Simulation summary

crystal  symmetry  system  functional  remark  result
theta-CuAl2  I4/mcm, #140  W(Cu) center  RPBE  not checked against measurements  relaxation volume ΔV_rel 9.5 Å^3; slope of the defect formation energy versus biaxial strain in the (001) plane (tensile positive) -89 meV/%; strain coefficient of the formation energy for uniaxial stress along [100], tension positive -29 meV/%
MnP-type NiSi  Pnma  Cr on Ni's site  r²SCAN  not checked against measurements  relaxation volume ΔV_rel 4.4 Å^3; local magnetic moment on the solute atom 1.7 μ_B; ΔM_tot (defective minus pristine cell) 1.9 μ_B; slope of the defect formation energy versus biaxial strain in the (001) plane (tensile positive) 14 meV/%; strain coefficient of the formation energy for uniaxial stress along [100], tension positive -25 meV/%
Si  -  nearest-neighbor H(i)–O(i) pair, lowest-energy structure taken separately for each charge  r²SCAN  -  relaxation volume for q = -1, E_F at the VBM 11.8 Å^3; relaxation volume at charge -1, Fermi level at the bottom of the conduction band 14.6 Å^3; dΔE_f/dε for (001) in-plane biaxial strain (positive in tension), q = -1, ε_F = 0 at the VBM -90 meV/%; strain derivative of the defect formation energy for uniaxial stress along [110] (tensile strain positive), charge state -1, E_F at the VBM, minimum over defect orientations -75 meV/%; formation energy change per unit tensile strain under [110] uniaxial stress, highest value over orientations, q = -1, E_F at the valence band maximum -9 meV/%
3C-SiC  F-43m  interstitial N, in its lowest form at each charge  HSE  not checked against measurements  Ω_rel at q = 0 11.4 Å^3; lower bound over defect orientations of the formation energy change per unit tensile biaxial strain in the (001) plane, defect charge 0 -316 meV/%; upper bound over defect orientations of the formation energy change per unit tensile biaxial strain in the (001) plane, defect charge 0 -23 meV/%; lowest slope of formation energy vs. tensile strain among defect orientations, uniaxial stress along [110], charge 0 -167 meV/%; dE_f/dε for uniaxial stress ∥ [110] (ε > 0 in tension, q = 0, max. over orientations) 4 meV/%
Mo  Im-3m  Rh on Mo's site  GGA-PBEsol  this method missed its lab check  relaxation volume ΔV_rel -1.6 Å^3; slope of the defect formation energy versus biaxial strain in the (110) plane (tensile positive) 31 meV/%; strain coefficient of the formation energy for uniaxial stress along [100], tension positive 14 meV/%
monoclinic HfO2  P2_1/c, #14  Mn(Hf) center, lowest-energy structure taken separately for each charge  r²SCAN  not checked against measurements  relaxation volume for q = -1, E_F at the VBM 0.2 Å^3; relaxation volume at charge -1, Fermi level at the bottom of the conduction band -0.6 Å^3
monoclinic InGaZnO4  P2/m, #10  nearest-neighbor Li(Zn)–H(i) pair, cation-ordered supercell, global-minimum configuration found per charge state  DD-r2SCAN  not checked against measurements  relaxation volume for q = +1, E_F at the VBM 3.3 Å^3; relaxation volume at charge +1, Fermi level at the bottom of the conduction band 7.0 Å^3
monoclinic HfZrO4  Pc, #7  Rh(Hf) center, chemically ordered alloy, most stable configuration at every charge state  r²SCAN  not checked against measurements  relaxation volume for q = -1, E_F at the VBM 1.4 Å^3; relaxation volume at charge -1, Fermi level at the bottom of the conduction band -0.7 Å^3; dΔE_f/dε for (001) in-plane biaxial strain (positive in tension), q = -1, ε_F = 0 at the VBM -4 meV/%; dE_f/dε (uniaxial stress ∥ [100], tensile ε > 0, q = -1, E_F = E_VBM) 2 meV/%
alpha-MoSi2  I4/mmm  N on Si's site  GGA-PBEsol  not checked against measurements  relaxation volume ΔV_rel -2.7 Å^3; slope of the defect formation energy versus biaxial strain in the (001) plane (tensile positive) 241 meV/%; strain coefficient of the formation energy for uniaxial stress along [100], tension positive 89 meV/%
L12 Al3Sc  Pm-3m  Rh on Sc's site  r²SCAN  not checked against measurements  relaxation volume ΔV_rel -4.1 Å^3; (dE_f/dε_∥)_min over orientations, (001) biaxial strain, tension positive 15 meV/%; max. slope of formation energy vs. (001) in-plane biaxial tensile strain across orientational variants of the defect 85 meV/%; strain derivative of the defect formation energy for uniaxial stress along [100] (tensile strain positive), minimum over defect orientations -22 meV/%; strain derivative of the defect formation energy for uniaxial stress along [100] (tensile strain positive), maximum over defect orientations 35 meV/%
AlN  -  Hf(Al) center, lowest-energy structure taken separately for each charge  DD-r2SCAN  the spin is unsure; not checked against measurements  relaxation volume for q = -1, E_F at the VBM 11.2 Å^3; relaxation volume at charge -1, Fermi level at the bottom of the conduction band 4.2 Å^3; dΔE_f/dε for (001) in-plane biaxial strain (positive in tension), q = -1, ε_F = 0 at the VBM -410 meV/%; strain derivative of the defect formation energy for uniaxial stress along [100] (tensile strain positive), charge state -1, E_F at the VBM, minimum over defect orientations -146 meV/%; formation energy change per unit tensile strain under [100] uniaxial stress, highest value over orientations, q = -1, E_F at the valence band maximum -146 meV/%
ZrSi2  Cmcm  Ti on Zr's site  r²SCAN  -  relaxation volume in a 216-site supercell -6.4 Å^3; distance from the point-defect atom to the closest silicon atom 2.67 angstrom; Bader charge of the Ti defect atom 1.32 e
monoclinic Ga2O3  -  nearest-neighbor Sc(Ga)–Vac(Ga) pair, minimum-energy geometry along the jump path  GGA-PBEsol  depends on the cell's size; a rival form or path lies close; not checked against measurements  relaxation volume for q = -3, E_F at the VBM 8.7 Å^3; relaxation volume at charge -3, Fermi level at the bottom of the conduction band -13.2 Å^3
β-Si3N4  -  B(Si) center, lowest-energy structure taken separately for each charge  DD-r2SCAN  not checked against measurements  relaxation volume for q = -1, E_F at the VBM -6.8 Å^3; relaxation volume at charge -1, Fermi level at the bottom of the conduction band -9.1 Å^3; dΔE_f/dε for (001) in-plane biaxial strain (positive in tension), q = -1, ε_F = 0 at the VBM 188 meV/%; strain derivative of the defect formation energy for uniaxial stress along [100] (tensile strain positive), charge state -1, E_F at the VBM, minimum over defect orientations 51 meV/%; formation energy change per unit tensile strain under [100] uniaxial stress, highest value over orientations, q = -1, E_F at the valence band maximum 60 meV/%
cubic GaSb  F-43m, #216  thallium on a gallium site at an antiphase domain boundary lying on (110), charge state 0  r2SCAN (VASP)  -  defect relaxation volume away from the fault, in the bulk-like region 14.3 Å^3
Ag  Fm-3m  Al on Ag's site  r²SCAN  the same calculation in PBEsol missed its lab check  relaxation volume ΔV_rel -2.5 Å^3; slope of the defect formation energy versus biaxial strain in the (111) plane (tensile positive) 17 meV/%; strain coefficient of the formation energy for uniaxial stress along [100], tension positive 2 meV/%
GaN  -  As(N) center, lowest-energy structure taken separately for each charge  r²SCAN  not checked against measurements  relaxation volume for q = +1, E_F at the VBM 17.3 Å^3; relaxation volume at charge +1, Fermi level at the bottom of the conduction band 23.0 Å^3; dΔE_f/dε for (001) in-plane biaxial strain (positive in tension), q = +1, ε_F = 0 at the VBM -308 meV/%; strain derivative of the defect formation energy for uniaxial stress along [100] (tensile strain positive), charge state +1, E_F at the VBM, minimum over defect orientations -125 meV/%; formation energy change per unit tensile strain under [100] uniaxial stress, highest value over orientations, q = +1, E_F at the valence band maximum -62 meV/%
rhombohedral LaAlO3  R-3c, #167  Vac(La) center, lowest-energy structure taken separately for each charge  HSE  rough, as the host's stress is far from linear; not checked against measurements  relaxation volume for q = -2, E_F at the VBM 0.0 Å^3; relaxation volume at charge -2, Fermi level at the bottom of the conduction band 2.9 Å^3
θ-TaN  -  Rh(Ta) center  RPBE  not checked against measurements  relaxation volume ΔV_rel 0.7 Å^3; slope of the defect formation energy versus biaxial strain in the (001) plane (tensile positive) -49 meV/%; strain coefficient of the formation energy for uniaxial stress along [100], tension positive -17 meV/%
cubic CaF2  -  nearest-neighbor F(i)–H(i) pair, lowest-energy structure taken separately for each charge  r²SCAN  not checked against measurements  relaxation volume for q = +1, E_F at the VBM 13.6 Å^3; relaxation volume at charge +1, Fermi level at the bottom of the conduction band 24.4 Å^3
C54 TiSi2  Fddd, #70  Ge(Ti) center  r²SCAN  not checked against measurements  relaxation volume ΔV_rel 5.2 Å^3; slope of the defect formation energy versus biaxial strain in the (001) plane (tensile positive) -2 meV/%; strain coefficient of the formation energy for uniaxial stress along [100], tension positive 32 meV/%
cubic C  Fd-3m, #227  Ti(C) center, lowest-energy structure taken separately for each charge  DD-r2SCAN  -  Ω_rel at q = 0 11.2 Å^3; slope of the defect formation energy versus biaxial strain in the (001) plane (tensile positive) for charge state 0 -586 meV/%; lowest slope of formation energy vs. tensile strain among defect orientations, uniaxial stress along [110], charge 0 -397 meV/%; dE_f/dε for uniaxial stress ∥ [110] (ε > 0 in tension, q = 0, max. over orientations) -184 meV/%
bromellite (BeO)  -  Cl(i) center, minimum-energy geometry along the jump path  HSE  a rival form or path lies close; not checked against measurements  relaxation volume for q = -1, E_F at the VBM 27.6 Å^3; relaxation volume at charge -1, Fermi level at the bottom of the conduction band 19.6 Å^3
NbAl3  I4/mmm  O trapped at a vacancy of Nb, O next to 4 Al  r²SCAN  rough, from a coarse k-mesh  relaxation volume ΔV_rel -1.8 Å^3
cubic NiAl  Pm-3m, #221  Zn(Al) center  r²SCAN  -  relaxation volume in a 216-site supercell -0.3 Å^3; distance from the point-defect atom to the closest nickel atom 2.50 angstrom; Bader charge of the Zn defect atom 0.15 e
rutile SnO2  -  P(O) center, lowest-energy structure taken separately for each charge  HSE  the same atoms are lower as another defect; a doubtful state; not checked against measurements  relaxation volume for q = +3, E_F at the VBM 24.5 Å^3; relaxation volume at charge +3, Fermi level at the bottom of the conduction band 51.0 Å^3; dΔE_f/dε for (001) in-plane biaxial strain (positive in tension), q = +3, ε_F = 0 at the VBM -429 meV/%; strain derivative of the defect formation energy for uniaxial stress along [100] (tensile strain positive), charge state +3, E_F at the VBM, minimum over defect orientations -112 meV/%; formation energy change per unit tensile strain under [100] uniaxial stress, highest value over orientations, q = +3, E_F at the valence band maximum -67 meV/%
α-quartz SiO2  P3_221, #154  B(i) center, lowest-energy structure taken separately for each charge  DD-r2SCAN  not checked against measurements  relaxation volume for q = -1, E_F at the VBM 29.6 Å^3; relaxation volume at charge -1, Fermi level at the bottom of the conduction band 9.0 Å^3; dΔE_f/dε for (001) in-plane biaxial strain (positive in tension), q = -1, ε_F = 0 at the VBM -147 meV/%; strain derivative of the defect formation energy for uniaxial stress along [100] (tensile strain positive), charge state -1, E_F at the VBM, minimum over defect orientations -103 meV/%; formation energy change per unit tensile strain under [100] uniaxial stress, highest value over orientations, q = -1, E_F at the valence band maximum -42 meV/%
MgO  -  nearest-neighbor Li(Mg)–Vac(Mg) pair, lowest-energy structure taken separately for each charge  HSE  not checked against measurements  relaxation volume for q = -1, E_F at the VBM 2.4 Å^3; relaxation volume at charge -1, Fermi level at the bottom of the conduction band -7.9 Å^3
α-Co  -  Pd(Co) center  RPBE  this method missed its lab check  relaxation volume ΔV_rel 5.5 Å^3; slope of the defect formation energy versus biaxial strain in the (001) plane (tensile positive) -105 meV/%; strain coefficient of the formation energy for uniaxial stress along [100], tension positive -30 meV/%
orthorhombic LuSi  Cmcm, #63  C(Si) center  r²SCAN  another form has nearly the same energy  relaxation volume in a 192-site supercell -9.9 Å^3; distance from the point-defect atom to the closest silicon atom 2.10 angstrom; off-centre displacement of the C defect atom from its site 0.52 angstrom; Bader charge of the C defect atom -2.00 e
anatase TiO2  -  Vac(Ti) center, lowest-energy structure taken separately for each charge  HSE  an unsure charge correction; not checked against measurements  relaxation volume for q = -4, E_F at the VBM 4.7 Å^3; relaxation volume at charge -4, Fermi level at the bottom of the conduction band 5.6 Å^3
orthorhombic TiSi  Pnma, #62  Cu(Ti) center  r²SCAN  -  relaxation volume in a 192-site supercell -0.7 Å^3; distance from the point-defect atom to the closest silicon atom 2.41 angstrom; off-centre displacement of the Cu defect atom from its site 0.18 angstrom; Bader charge of the Cu defect atom 0.08 e